DFT results

Formula & Space group & Case & Method & Remark & ¹¹B isotropic HFCC [MHz] & b(¹¹B) (A∥ = a + 2b) [MHz] & Nuclear quadrupole coupling constant of ¹¹B [MHz] & Integrated spin magnetization in the atom's Voronoi volume [electrons] \\
\hline
h-BN & P63/mmc & vacancy of B, at the measured lattice, charge 0, spin 1/2, about C2v symmetry, nucleus: B with 3 N at 1.44 to 1.45 Å, 3.72 Å from the atom with the most spin, mean of 2 alike & DD-PBE0 on HSE06 geometries & may be spin-contaminated & 8.68 & 1.37 & 3.72 & 0.007 \\